Computed values

| formula | space group | theory | remark | heat of formation [eV/atom] |
|---|---|---|---|---|
| BCHf2 | P4/nmm, #129 | LAK | - | -0.72 |
| Hg4Zn3Se2Te5 | R3m | LDA | - | -0.26 |
| ReS3TeW | P3m1, #156 | PBEsol | doubtful: it includes the strain energy of another functional's geometry | -0.52 |
| AlN7Sc6 | R-3, #148 | r²SCAN+rVV10 | doubtful: it includes the strain energy of another functional's geometry | -2.13 |
| CNbV | I-42d, #122 | mBEEF | doubtful: it includes the strain energy of another functional's geometry | -0.42 |
| CuNb2S5O | P1 | PBEsol | - | -0.82 |
| ScSi4TaZr4 | P4/m, #83 | r2SCAN | - | -0.88 |
| Ga2Rh3V | P4/mmm, #123 | HSE06 | - | -0.77 |
| As4Ti3 | Pnma, #62 | HSE06 | - | -0.75 |
| CSi3 | Pmmn, #59 | r2SCAN | - | 0.13 |
| C4Nb2RuW | P3m1, #156 | r²SCAN-L | doubtful: it includes the strain energy of another functional's geometry | -0.05 |
| BaPtAl6 | P4/mmm | BLYP | doubtful: it includes the strain energy of another functional's geometry | -0.63 |
| RbSbO2 | C2/c | PBEsol | - | -1.53 |
| Ba2CdO6Se | Fm-3m, #225 | LDA | - | -2.06 |
| B2HfTa | Amm2, #38 | RPA@r²SCAN | - | -0.80 |
| F5K4Tl | I4, #79 | PBEsol | - | -2.50 |
| AsRh2SiSr | I4mm, #107 | SG4 | - | -0.89 |
| B3N2Sb | R32 | rev-vdW-DF2 | - | -0.37 |
| Hf3P4Ta | P3m1, #156 | r²SCAN+rVV10 | - | -1.27 |
| CaMg3Si2 | Pn-3m, #224 | PET-OMAD-S (machine-learned potential) | - | -0.19 |
| AlGe2In3S2 | C2, #5 | HSE06 | - | -0.35 |
| BaCaCdS3 | Cmcm, #63 | SevenNet-l3i5 (machine-learned potential) | - | -1.59 |
| HfS3Se3Zr2 | P1, #1 | rVV10 | - | -1.50 |
| NaO4Se | P-1, #2 | LDA | - | -1.00 |
| TaTi5C3 | R3 | PET-MAD-S 1.6 (machine-learned potential) | - | -0.80 |
| Fr2Na6SeTe3 | Fmm2, #42 | PBEsol | - | -0.87 |
| TiPtAu2 | P4/mmm | LDA | - | -0.30 |
| Al6BAs7 | R3m | PBEsol | - | -0.28 |
| CHfMoN | Pmn21, #31 | BEEF-vdW | - | -0.53 |
| TlPS2TeSe | P1 | PBEsol | - | -0.10 |
| Cl3H2 | Fdd2, #43 | r²SCAN+D3(BJ) | - | 0.05 |
| S2Sn3Te | P-3m1, #164 | TM | doubtful: it includes the strain energy of another functional's geometry | -0.41 |